First-principles data

crystal & system & theory & remark & Ea from an Arrhenius fit of the defect diffusivity over 100–400 °C, charge state +2 [eV] & common logarithm of the pre-exponential diffusion constant D₀ in cm² s⁻¹, charge state +2, 100 to 400 °C \\
\hline
amorphous InGaZnO4 with an O vacancy & 168-atom sample no. 5 & HISS + transition-state theory with r²SCAN prefactors & a learned potential made the glass; not checked against measurements; corrected for the glass's own relaxation & 1.24 & -1.2 \\